Q: What does r2SCAN on HSE06 geometries give for a Cr-for-Al substitution (Cr_{Al}) in w-aluminum nitride (charge +1, spin 1, about C3v symmetry, nucleus: N with 1 Cr at 1.89 Å and 3 Al at 1.93 Å, 1.89 Å from the atom with the most spin)?
A: The e²Qq/h (¹⁴N) is 0.85 MHz and the net unpaired spin inside the atomic Voronoi polyhedron is 0.010 electrons.

Task: estimate the r2SCAN molecular dynamics result for a PKA on the O sublattice of disilicon dinitride oxide (Si2N2O) (sinoite-type, c < b < a setting, 2-coordinated by Si, 200-atom cell, T = 0 K, PKA direction ~3° from [001], 79° from the closest bond direction, passing 0.2 Å from the O atom 4.8 Å ahead, one run, E_PKA = 17.2 eV) (remark: may be off, as a trajectory didn't conserve energy well).
Answer: displacement of the primary knock-on atom from its lattice site at 3.12 fs 0.45 Å, displacement of the primary knock-on atom from its lattice site at 3.91 fs 0.56 Å, displacement of the primary knock-on atom from its lattice site at 5.48 fs 0.78 Å, displacement of the primary knock-on atom from its lattice site at 8.71 fs 1.20 Å, displacement of the primary knock-on atom from its lattice site at 12.22 fs 1.59 Å and displacement of the primary knock-on atom from its lattice site at 18.81 fs 2.14 Å

Q: What does PBEsol on HSE06 geometries give for a S–Sn defect pair (S_{O}–Sn_{Si}) in low quartz (silica) (charge -1, spin 1/2, about C1 symmetry, nucleus: S with 1 Si at 2.04 Å and 1 Sn at 2.49 Å, part of the defect, 2.49 Å from the atom with the most spin)?
A: The ³³S NQCC is 19.8 MHz and the net unpaired spin inside the atomic Voronoi polyhedron is 0.280 electrons.

Task: estimate the DD-r2SCAN result for a S–vacancy defect pair (S_{O}–V_{Ga}) in beta-gallium oxide (with the Ga site 4-coordinated by O (⟨d⟩ = 1.84 Å) and the O site 3-coordinated by Ga (⟨d⟩ = 1.91 Å), net spin moment 0 μ_B at q = -1, 1 μ_B at q = -2, q = -1 metastable) (remark: the same atoms are lower as another defect; a lower electronic state was found; one charge is never the lowest (negative U); the host also self-traps holes; such values missed their lab check).
Answer: vertical optical emission energy, defect to valence band, charge -2 before capture 0.80 eV

Task: estimate the PBEsol result for 2D SiGeS2 (SnS prototype), top Si+S, bottom Ge+S (geometry optimization started from a polar phase) (remark: not checked against measurements; another form is lower than the polar one).
Answer: unit-cell length along the armchair direction 4.444 Å, length of the zigzag lattice vector 3.441 Å, vertical centre-to-centre distance between the highest and lowest atoms 2.50 Å, polar displacement of the metal atoms along the armchair direction 0.616 Å and electrostatic potential step ΔV (upper minus lower vacuum) -0.635 V

Task: estimate the HSE06 result for Ga on Mg's site next to Na on Mg's site in MgO (space group Fm-3m) (charge -1, spin 1/2, about C2v symmetry, nucleus: O with 5 Mg at 2.03 to 2.10 Å and 1 Ga at 2.29 Å, 2.29 Å from the atom with the most spin, mean of 2 alike) (remark: this charge is never the stable one).
Answer: isotropic hyperfine parameter a for ¹⁷O -121 MHz, anisotropic ¹⁷O hyperfine coupling constant b (A∥ = a + 2b) -10.9 MHz, nuclear quadrupole coupling constant of ¹⁷O -0.53 MHz, EFG asymmetry parameter η 0.37, net unpaired spin inside the atomic Voronoi polyhedron 0.079 electrons and integrated s spin density inside the atomic PAW sphere 0.013 electrons

Q: What does RPBE on r2SCAN geometries give for Au diffusion by exchange with a vacancy in tantalum nitride (TaN) (space group #189) (occupying the Ta lattice site, associated with a missing Ta atom) (remark: not checked against measurements; activation energies built on it missed their lab check)?
A: The activation energy for migration in the [001] direction is 3.80 eV, the upper-bound activation energy for migration in three dimensions is 5.58 eV and the energy of the highest solute–vacancy exchange transition state above the lowest-energy solute–vacancy pair is 3.80 eV.

Q: What does HSE06 on r2SCAN geometries give for an In atom (bonded to 5 O; 3.83 Å from the defect) at an O vacancy holding two H (charge 0; as two H on metals; the missing O was bonded to 3 In and 1 Ga; nearest metals In at 2.1 Å, Ga at 2.2 Å, In at 2.4 Å, In at 2.4 Å and Ga at 3.7 Å) in In-Ga-Zn oxide (amorphous, 3:2:1 metal atomic ratio) (remark: such values missed their lab check, which had only other elements; a learned potential made the glass)?
A: The C_Q (e²qQ/h) of ¹¹⁵In is 86 MHz.

Task: estimate the r2SCAN+rVV10 result for a wurtzite-phase Al0.86B0.14N (0001) layer between two grounded N-terminated MoN (0001) contacts (monodomain layer 8 cation planes thick, lower-fraction cation ordered into zigzag chains, abrupt junctions, MoN (NiAs prototype) strained to be commensurate with the layer) (remark: not checked against measurements).
Answer: mean out-of-plane polar cation–anion displacement δ_z in the bulk crystal 0.56 Å

Q: What does PBEsol with a finer k-mesh on r2SCAN+rVV10 geometries give for a short-circuited TiN(111)/Hf0.5Zr0.5O2(001)/TiN(111) capacitor with a polar Pca2_1 film and Ti-terminated electrodes (8 cation planes (ordered alloy), rock-salt TiN under strain to fit the film, abrupt single-domain interfaces, polarization taken relative to cubic fluorite, Ta for the metal of the electrode's first plane at the top interface, polarized toward the top interface) (remark: the same calculation in HSE06 missed its lab check)?
A: The n-type Schottky barrier with polarisation pointing away from the interface is 0.78 eV, the Φ_n (P pointing toward the interface) is 1.11 eV, the hole SBH at the interface on the tail side of the polarization vector is 3.27 eV and the Schottky barrier for holes Φ_Bp (P toward the contact) is 2.94 eV.

Task: estimate the PBEsol result for the band of the bend of OH bonded to two Hf (the lower in wavenumber of 2 such; 2 modes per cell) at the reacting site before the step O-H* + MoF6 → O-MoF5* + HF on hydroxylated monoclinic HfO2(-111), with 2.3 terminal OH and 2.3 bridging OH per nm² (1.3 nm² cell) (remark: not checked against measurements; other bonds also changed, which the equation doesn't show; rough, from few k-points).
Answer: IR band intensity per simulation cell (sum over both field directions parallel to the surface) 270 km/mol

Task: estimate the r2SCAN+rVV10 result for polar orthorhombic (Pca21) ZrO2 with In on 6.25% of the cation sites and compensating vacancies on 1.56% of the O sites (+2% biaxially strained (001) film, disorder represented by a single Zr30In2O63 SQS, concerted polarization flip via Pbcm as the oxygens pass between cations from one side of their plane to the other).
Answer: mean anion displacement relative to the cations 0.748 Å and average effective charge carried by an anion during switching -2.08 e